the study of a defect in HSE06 (with r2SCAN+rVV10's lattice and size correction) predicts that an interstitial mercury atom in molybdenite (MoS2) (P63/mmc, No. 194) has a HSE06 donor charge transition level below the conduction band minimum of 0.79 eV and an ionisation energy of the defect's deepest level with respect to the nearer band edge (HSE06) of 0.66 eV.
the study of a defect in HSE06 (with r2SCAN's lattice and size correction) predicts that Tc on Sn's site in Ti7Sn3O20 (Cmmm) has a HSE06 donor charge transition level below the conduction band minimum of 1.83 eV, an EA − E_VBM of the defect (HSE06) of 2.98 eV and an ionisation energy of the defect's deepest level with respect to the nearer band edge (HSE06) of 1.49 eV.
the study of a defect in HSE06 (with r2SCAN's lattice and size correction) predicts that interstitial F in beta-Al2TiO5 (Cmcm) has a HSE06 donor charge transition level below the conduction band minimum of 3.46 eV, an EA − E_VBM of the defect (HSE06) of 1.39 eV and an ionisation energy of the defect's deepest level with respect to the nearer band edge (HSE06) of 1.39 eV.